Calculated properties

Compound; Space group; System; Theory; Remark; Result
TiTa3Mo4; Cmm2, #35; +1% biaxial strain in the (010) plane; DFT (PBEsol); -; theoretical band-gap energy 0.00 eV
lanthanum zirconium oxide; Fd-3m, #227; -1% uniaxial strain along [111]; DFT (PBEsol); -; electron effective mass 0.97 mₑ
PtIr3GeSi3; Pm, #6; +2.4% uniaxial strain along [010], other dimensions held; DFT (PBEsol); -; "average DOS within approximately ±0.2 eV of the Fermi level 0.306 states/eV per atom; energy difference ΔE with respect to the unstrained lattice 6.440 meV atom⁻¹; uniaxial stress (tension positive) 5.717 GPa"
Bi3Te2Se; P3m1; -0.5% biaxial strain in the (0001) plane; DFT-LDA; -; mean atomic volume 31.2 A^3/atom
Mn3RhN; Pm-3m, #221; at 12 GPa; r2SCAN meta-GGA; without LO-TO splitting; highest optical phonon frequency at Γ 638 cm⁻¹
HfNbV2O8; C2/m; -; RPBE; -; largest local magnetic moment (spin contribution) 1.453 μ_B
Hf2As2S; P-3m1, #164; -; DFT (PBE); doubtful: the gap is so narrow that the bands may be inverted; reciprocal of the direction-averaged inverse hole effective mass 0.249 mₑ
PbB2GeO6; R-3, #148; +3% biaxial strain in the (0001) plane; DFT (PBE); -; mean atomic volume 11.9 A^3/atom
CuPt-ordered InAlP2; R3m; -; PW91; -; electron effective mass 0.32 mₑ
ScAlN2; P4/mmm; -; DFT (PBEsol); -; "elastic stiffness c33 404.8 GPa; elastic stiffness c44 202.2 GPa"
α-gallium orthophosphate; -; +1.2% biaxial strain in the (0001) plane; DFT (PBE); doubtful; reciprocal of the direction-averaged inverse hole effective mass 5.865 mₑ
Y2ScGaN4; R3m, #160; on the lattice of Y2ScInN4; DFT (PBE); -; theoretical minimum direct band gap 1.452 eV